Computed values

[r²SCAN] orthorhombic Mn₅FeCo₆ (space group Cmmm, #65): density of states within about 0.4 eV of the Fermi level = 0.757 states/eV per atom, largest spin moment on one atom = 3.146 μB
[vdW-DF-cx] tetragonal In₅GaP₂As₄ (space group P4mm, #99): density of states within about 0.4 eV of the Fermi level = 0.489 states/eV per atom
[r²SCAN] Fe6NiPtN2 (space group P4/mmm), P4/mmm order with 33% unlike pairs: density of states within about 0.4 eV of the Fermi level = 0.723 states/eV per atom, spin polarisation near the Fermi level = -76.49 %, largest spin moment on one atom = 2.862 μB, energy relative to the Fm-3m order = -3.937 meV/atom
[GGA-PBEsol] triclinic MgY₂Zn₂Cd₂ (space group P1, #1): density of states within about 0.4 eV of the Fermi level = 0.600 states/eV per atom, energy relative to the C2/m order = 10.15 meV/atom
[r²SCAN] tetragonal Hf₈GaN₄ (space group I4/m, #87): density of states within about 0.4 eV of the Fermi level = 0.420 states/eV per atom
[r²SCAN] BaNb5O8 (space group P4/m): density of states within about 0.4 eV of the Fermi level = 0.165 states/eV per atom
[LDA (VWN)] orthorhombic Pt₈Cu₃AgGa₄ (space group Immm, #71), at 5 GPa: density of states within about 0.4 eV of the Fermi level = 0.258 states/eV per atom
[HSE] triclinic Cu₃AgPb₂Te₆ (space group P1, #1), +3% axial strain along [001] at fixed cross-section: density of states within about 0.4 eV of the Fermi level = 0.214 states/eV per atom, energy relative to the unstrained cell = 5.910 meV/atom, uniaxial stress, positive in tension = 1.977 GPa